Calculated properties

Crystal & System & Method & Remark & Isotropic ²⁵Mg hyperfine coupling a [MHz] & Axial ²⁵Mg hyperfine coupling b (A∥ = a + 2b) [MHz] \\
\hline
magnesium oxide & H interstitial complexed with a H interstitial, charge -1, spin 1/2, about D2h symmetry, nucleus: Mg with 2 H at 1.76 Å and 4 O at 2.03 to 2.14 Å, 1.76 Å from the atom with the most spin, mean of 2 alike & DD-PBE0 on HSE06 geometries & this charge is never the stable one; the isotropic part lacks core polarization & 7.53 & -0.58 \\